HSE06+BSE predicts that CsCN5O2 in Cc has a binding energy of the lowest direct exciton of 3.867 eV and an energy of the lowest bright exciton of 3.036 eV.
HSE06 gives a slab cut parallel to the (101) plane of CoAu5 (≈11-Å-thick layer, film plane {331} in the underlying cubic frame, outermost Au exchanged for Ni) (remark: doubtful) a work function of 4.48 eV.
r2SCAN predicts that a Cu substitutional on Nb in C15 NbCo2 (site fraction 1/8) has a lattice constant a of 6.750 Å, a mean distance from the doped site to its 16 nearest neighbours of 2.783 Å and a change in volume per atom of 3.445 %.
PBEsol gives a neutral As-on-P antisite defect (site 6 of 6) in TaNb3AsP3 in Cm (supercell size: 32 atoms, reference: pure elements) a formation energy of 0.86 eV.
WC predicts that CrIr3 in Pm-3m has a density of states within about 0.4 eV of the Fermi level of 0.778 states/eV per atom, a spin polarisation near the Fermi level of 36.32 % and a largest spin moment on one atom of 1.677 μB.
r2SCAN gives the (1 0 0) surface of SrScAs in I4/mmm (slab thickness = 6.6 Å) a surface energy of 0.85 J/m2.
HSE06 predicts that AgPd11Cu4B2 in P4/mmm (mid pair) has a density of states within about 0.4 eV of the Fermi level of 0.273 states/eV per atom.
HSE03 gives a neutral missing Ru atom (14-fold site) in Ta4WRu3 in I4/mmm (32-atom supercell) a density of states within about 0.4 eV of the Fermi level of 0.532 states/eV per atom.
PBEsol gives the (11-20) surface of Cr4InAlC2 in P-6m2 (7.2 Å film) a magnetic moment of 0.46 μB/atom.
PBEsol+DMFT predicts that the (1 1 0) surface of L21 ZrPd2In (slab thickness = 4.6 Å) has a largest lasting moment of a d shell in the paramagnet of 0.000 μB, a largest instantaneous moment of a d shell of 0.766 μB and a mass enhancement of the quasiparticles of 1.010.
MGGAC gives a neutral missing Nb atom in NbIr7 in Fm-3m (32-atom supercell) a density of states within about 0.4 eV of the Fermi level of 0.739 states/eV per atom.
r2SCAN predicts that NiGaO3 in R-3 has an elastic Debye temperature of 621.2 K.
PBEsol+DMFT predicts that BaTiO3 in P21/m has a largest lasting moment of a d shell in the paramagnet of 0.042 μB and a largest instantaneous moment of a d shell of 1.210 μB.
r2SCAN gives La2Y3GaSe4 in Cm a density of states within about 0.4 eV of the Fermi level of 0.364 states/eV per atom.
r2SCAN gives the (311) surface of fcc Ir in Fm-3m (6.9 Å film) a work function of 5.27 eV. Experiment gives Ir (fcc (A1), Fm-3m) a work function of 5.4 eV.
r2SCAN+rVV10 gives the (0 0 1) surface of Y6CoCu5 in Immm (slab thickness = 14.4 Å) a work function of 3.28 eV.